Q: What does r2SCAN give for an amorphous ZrO₂ layer between (001)-oriented TiN electrodes with an added O coverage of 5.2 nm⁻² (interface-1) (remark: one small model of the interface; the same calculation in HSE06 failed its lab check on electron barriers)?
A: The hole Schottky barrier height at the metal/oxide interface is 2.21 eV.

Task: estimate the r2SCAN result for a stack of orthorhombic Hf0.5Zr0.5O2 between W(001) electrodes (interface-2) (remark: one small model of the interface; the same calculation in HSE06 failed its lab check on electron barriers).
Answer: hole Schottky barrier height at the metal/oxide interface 3.21 eV

Q: What does LAK give for an a-Al₂O₃ dielectric layer contacted on both sides by Ru(0001) (interface-1) (remark: one small model of the interface; the same calculation in HSE06 failed its lab check on electron barriers)?
A: The hole Schottky barrier height at the metal/oxide interface is 2.43 eV.

Q: What does PBEsol give for a stack of amorphous SiO2 between Mo(110) electrodes with 1.8 more O per nm² (interface 2) (remark: one small model of the interface; the same calculation in HSE06 failed its lab check on electron barriers)?
A: The hole Schottky barrier height at the metal/oxide interface is 3.40 eV.

Task: estimate the r2SCAN result for a stack of amorphous HfO2 between TaN(001) electrodes (interface 2) (remark: one small model of the interface; the same calculation in HSE06 failed its lab check on electron barriers).
Answer: hole Schottky barrier height at the metal/oxide interface 3.67 eV

Q: What does LAK give for a stack of amorphous Ta2O5 between TiN(001) electrodes with 5.2 more O per nm² (interface 1) (remark: one small model of the interface; the same calculation in HSE06 failed its lab check on electron barriers)?
A: The hole Schottky barrier height at the metal/oxide interface is 2.74 eV.

Q: What does LAK give for a stack of amorphous SiO2 between Pt(111) electrodes (interface 2) (remark: one small model of the interface; run without spin; the same calculation in HSE06 failed its lab check on electron barriers)?
A: The hole Schottky barrier height at the metal/oxide interface is 2.84 eV.

Task: estimate the r2SCAN result for a stack of monoclinic HfO2(010) between TiN(001) electrodes (interface-2) (remark: one small model of the interface; the same calculation in HSE06 failed its lab check on electron barriers).
Answer: hole Schottky barrier height at the metal/oxide interface 3.79 eV

Q: What does HSE06 give for an a-Al₂O₃ dielectric layer contacted on both sides by W(110) (interface-2) (remark: one small model of the interface; this method failed its lab check on electron barriers)?
A: The hole Schottky barrier height at the metal/oxide interface is 3.98 eV.

Task: estimate the PBEsol result for a stack of amorphous HfO2 between Pt(111) electrodes (interface 1) (remark: one small model of the interface; the same calculation in HSE06 failed its lab check on electron barriers).
Answer: hole Schottky barrier height at the metal/oxide interface 1.53 eV

Q: What does HSE06 give for a stack of amorphous HfO2 and amorphous SiO2 between TiN(001) electrodes with 1.7 more O per nm² (interface 1 (with the amorphous HfO2)) (remark: one small model of the interface; this method failed its lab check on electron barriers)?
A: The hole Schottky barrier height at the metal/oxide interface is 4.18 eV.

Task: estimate the r2SCAN result for an a-HfO₂ dielectric layer contacted on both sides by Ru(0001) (interface-2) (remark: one small model of the interface; the same calculation in HSE06 failed its lab check on electron barriers).
Answer: hole Schottky barrier height at the metal/oxide interface 2.27 eV